Computed values

1. Ti5Ga2Sb in I4/mcm: r2SCAN principal EFG component Vzz at the Ga site -5.02 ×10²¹ V/m², electric field gradient asymmetry η at the gallium nucleus 0.47, magnitude of e²qQ/h at the Ga site 20.7 MHz, frequency of the uppermost Ga NQR line 10.7 MHz, principal EFG component Vzz at the Sb site 3.81 ×10²¹ V/m², electric field gradient asymmetry η at the antimony nucleus 0.17
2. Ba2Cu2ThTe5 in C2/m: r²SCAN+rVV10 principal EFG component Vzz at the Ba site 4.87 ×10²¹ V/m², electric field gradient asymmetry η at the barium nucleus 0.17, magnitude of e²qQ/h at the Ba site 27.8 MHz, frequency of the uppermost Ba NQR line 14.0 MHz, principal EFG component Vzz at the Cu site 1.02 ×10²¹ V/m², electric field gradient asymmetry η at the copper nucleus 0.40
3. Bi₅In₅Ca₂ in C2/m, #12: r²SCAN+rVV10 principal EFG component Vzz at the Ca site 0.80 ×10²¹ V/m², electric field gradient asymmetry η at the calcium nucleus 0.36, magnitude of e²qQ/h at the Ca site 0.791 MHz, frequency of the uppermost Ca NQR line 0.167 MHz
4. AlRh₃Sc₂ in Cmmm, #65: r2SCAN principal EFG component Vzz at the Sc site -0.33 ×10²¹ V/m², electric field gradient asymmetry η at the scandium nucleus 0.90, magnitude of e²qQ/h at the Sc site 1.78 MHz, frequency of the uppermost Sc NQR line 0.349 MHz, principal EFG component Vzz at the Al site 1.02 ×10²¹ V/m², electric field gradient asymmetry η at the aluminum nucleus 0.62
5. Ca₄AsTe₂Cl in P2/m, #10: r²SCAN+rVV10 principal EFG component Vzz at the As site 3.53 ×10²¹ V/m², electric field gradient asymmetry η at the arsenic nucleus 0.67, magnitude of e²qQ/h at the As site 26.6 MHz, frequency of the uppermost As NQR line 14.3 MHz, principal EFG component Vzz at the Cl site 1.68 ×10²¹ V/m², electric field gradient asymmetry η at the chlorine nucleus 0.97
6. Na3NpCl6 in R-3: r²SCAN+U principal EFG component Vzz at the Cl site 3.57 ×10²¹ V/m², electric field gradient asymmetry η at the chlorine nucleus 0.20, magnitude of e²qQ/h at the Cl site 7.06 MHz, frequency of the uppermost Cl NQR line 3.55 MHz
7. In₃Zn₂Y₂ in Cmcm, #63: r2SCAN principal EFG component Vzz at the Zn site -2.70 ×10²¹ V/m², electric field gradient asymmetry η at the zinc nucleus 0.50, magnitude of e²qQ/h at the Zn site 7.97 MHz, frequency of the uppermost Zn NQR line 2.29 MHz
8. RuAgH₂Cl₈ in P1̄, #2: r²SCAN+rVV10 principal EFG component Vzz at the Ag site 4.37 ×10²¹ V/m², electric field gradient asymmetry η at the silver nucleus 0.51, principal EFG component Vzz at the Ru site 3.48 ×10²¹ V/m², electric field gradient asymmetry η at the ruthenium nucleus 0.42, magnitude of e²qQ/h at the Ru site 38.7 MHz, frequency of the uppermost Ru NQR line 11.2 MHz
9. SnCaGeCl₆ in P4₂nm, #102: r²SCAN+rVV10 principal EFG component Vzz at the Ge site -1.31 ×10²¹ V/m², electric field gradient asymmetry η at the germanium nucleus 0.08, magnitude of e²qQ/h at the Ge site 6.20 MHz, frequency of the uppermost Ge NQR line 1.03 MHz
10. La4PtAg2In in R-3m: r2SCAN principal EFG component Vzz at the Ag site 0.43 ×10²¹ V/m², electric field gradient asymmetry η at the silver nucleus 0.00, principal EFG component Vzz at the In site -7.21 ×10²¹ V/m², electric field gradient asymmetry η at the indium nucleus 0.00, magnitude of e²qQ/h at the In site 135 MHz, frequency of the uppermost In NQR line 22.4 MHz
11. AlZn₂Sr₂ in Immm, #71: r2SCAN principal EFG component Vzz at the Sr site 2.14 ×10²¹ V/m², electric field gradient asymmetry η at the strontium nucleus 0.93, magnitude of e²qQ/h at the Sr site 15.7 MHz, frequency of the uppermost Sr NQR line 2.43 MHz, principal EFG component Vzz at the Zn site -3.93 ×10²¹ V/m², electric field gradient asymmetry η at the zinc nucleus 0.59
12. CaMg9Ag2 in I41/amd: r2SCAN principal EFG component Vzz at the Ca site -0.39 ×10²¹ V/m², electric field gradient asymmetry η at the calcium nucleus 0.00, magnitude of e²qQ/h at the Ca site 0.382 MHz, frequency of the uppermost Ca NQR line 0.082 MHz, principal EFG component Vzz at the Ag site 2.79 ×10²¹ V/m², electric field gradient asymmetry η at the silver nucleus 0.33
13. AgCs₂HCl₆ in P4₂/mnm, #136: r²SCAN+rVV10 principal EFG component Vzz at the H site 0.37 ×10²¹ V/m², electric field gradient asymmetry η at the hydrogen nucleus 0.06, magnitude of e²qQ/h at the H site 0.026 MHz, frequency of the uppermost H NQR line 0.020 MHz
14. CdCaSrAs₂ in Cmc2₁, #36: r²SCAN+rVV10 principal EFG component Vzz at the Sr site 3.55 ×10²¹ V/m², electric field gradient asymmetry η at the strontium nucleus 0.15, magnitude of e²qQ/h at the Sr site 26.2 MHz, frequency of the uppermost Sr NQR line 4.35 MHz, principal EFG component Vzz at the Ca site 1.27 ×10²¹ V/m², electric field gradient asymmetry η at the calcium nucleus 0.21
15. CuFr₂O₂ in I4/mmm, #139: r²SCAN+rVV10 principal EFG component Vzz at the O site 0.76 ×10²¹ V/m², electric field gradient asymmetry η at the oxygen nucleus 0.00, magnitude of e²qQ/h at the O site 0.470 MHz, frequency of the uppermost O NQR line 0.141 MHz
16. Cu₄ZrSc₂Si₄ in Immm, #71: r2SCAN principal EFG component Vzz at the Sc site 1.34 ×10²¹ V/m², electric field gradient asymmetry η at the scandium nucleus 0.07, magnitude of e²qQ/h at the Sc site 7.11 MHz, frequency of the uppermost Sc NQR line 1.52 MHz, principal EFG component Vzz at the Zr site 3.71 ×10²¹ V/m², electric field gradient asymmetry η at the zirconium nucleus 0.01